Calculated properties

## polar orthorhombic (Pca21) Hf₀.₅Zr₀.₅O₂ with Gd on 6.25% of the cation sites and compensating vacancies on 1.56% of the O sites, in-plane cell vectors of the polar phase's (001) plane scaled by -2% biaxial strain, own orientation of lowest energy, one special quasi-random Hf₁₅Zr₁₅Gd₂O₆₃ cell
r2SCAN+rVV10 results
remark: not checked against measurements
ΔE vs. polar Pca21 film: -23.9 meV per formula unit

## polar orthorhombic (Pca21) Hf₀.₅Zr₀.₅O₂ with Ti on 6.25% of the cation sites, in-plane cell vectors of the polar phase's (111) plane scaled by +1% biaxial strain, own orientation of lowest energy, one special quasi-random Hf₁₅Zr₁₅Ti₂O₆₄ cell
DFT (r2SCAN) results
remark: not checked against measurements
ΔE vs. polar Pca21 film: 0.0 meV per formula unit

## monoclinic (P21/c) HfO2 with Ce on 6.25% of the cation sites, clamped to the polar phase's (001) plane at +2% biaxial strain, in its own lowest orientation, one quasi-random Hf30Ce2O64 cell
HSE06 on r2SCAN+rVV10 geometries results
remark: not checked against measurements
ΔE vs. polar Pca21 film: -83.2 meV per formula unit

## antipolar Pbca phase of HfO₂, epitaxial constraint: polar phase (111), biaxial strain -3%, orientation chosen by lowest energy for this phase
DFT (LDA) results
remark: not checked against measurements
ΔE vs. polar Pca21 film: -27.5 meV per formula unit

## P21/c HfO₂ with 3.12% of the cations replaced by Sr, charge-balanced by O vacancies at 1.56% site concentration, in-plane cell vectors of the polar phase's (111) plane scaled by 0% biaxial strain, own orientation of lowest energy, one special quasi-random Hf₃₁SrO₆₃ cell
DFT (PBEsol) results
remark: not checked against measurements; the monoclinic phase is strongly distorted
ΔE vs. polar Pca21 film: 40.8 meV per formula unit

## tetragonal (P42/nmc) Hf0.5Zr0.5O2 with Sc on 6.25% of the cation sites and compensating vacancies on 1.56% of the O sites, clamped to the polar phase's (001) plane at 0% biaxial strain, in its own lowest orientation, one quasi-random Hf15Zr15Sc2O63 cell
DFT (r2SCAN) results
remark: the same calculation in r2SCAN+rVV10 missed its lab check
ΔE vs. polar Pca21 film: 43.3 meV per formula unit

## ZrO₂ in the tetragonal P42/nmc structure with Y replacing 6.25% of the cations, charge-balanced by vacancies on 1.56% of the O sites, in-plane cell vectors of the polar phase's (111) plane scaled by +2% biaxial strain, own orientation of lowest energy, one special quasi-random Zr₃₀Y₂O₆₃ cell
r2SCAN+rVV10 results
remark: this method missed its lab check; the tetragonal cell is distorted, and is tetragonal only on average
ΔE vs. polar Pca21 film: -9.4 meV per formula unit

## cerium-doped ZrO₂, monoclinic P21/c polymorph, 6.25% cation-site doping, in-plane cell vectors of the polar phase's (001) plane scaled by -1% biaxial strain, own orientation of lowest energy, one special quasi-random Zr₃₀Ce₂O₆₄ cell
r2SCAN+rVV10 results
remark: not checked against measurements
ΔE vs. polar Pca21 film: -12.9 meV per formula unit

## tetragonal (P42/nmc) HfO2 with Mg on 3.12% of the cation sites and compensating vacancies on 1.56% of the O sites, clamped to the polar phase's (111) plane at -1% biaxial strain, in its own lowest orientation, one quasi-random Hf31MgO63 cell
DFT (LDA) results
remark: the same calculation in r2SCAN+rVV10 missed its lab check; the tetragonal cell is distorted, and is tetragonal only on average
ΔE vs. polar Pca21 film: 40.2 meV per formula unit

## polar orthorhombic (Pca21) ZrO2 with Si on 6.25% of the cation sites, clamped to the polar phase's (001) plane at -1% biaxial strain, in its own lowest orientation, one quasi-random Zr30Si2O64 cell
DFT (LDA) results
remark: not checked against measurements
ΔE vs. polar Pca21 film: 0.0 meV per formula unit

## Hf₀.₅Zr₀.₅O₂ in the tetragonal P42/nmc structure with Mg replacing 3.12% of the cations, charge-balanced by vacancies on 1.56% of the O sites, in-plane cell vectors of the polar phase's (001) plane scaled by 0% biaxial strain, own orientation of lowest energy, one special quasi-random Zr₁₆Hf₁₅MgO₆₃ cell
DFT (r2SCAN) results
remark: the same calculation in r2SCAN+rVV10 missed its lab check
ΔE vs. polar Pca21 film: 45.4 meV per formula unit

## antipolar orthorhombic (Pbca) ZrO2 with Sc on 6.25% of the cation sites and compensating vacancies on 1.56% of the O sites, clamped to the polar phase's (111) plane at -3% biaxial strain, in its own lowest orientation, one quasi-random Zr30Sc2O63 cell
DFT (PBEsol) results
remark: not checked against measurements
ΔE vs. polar Pca21 film: -14.0 meV per formula unit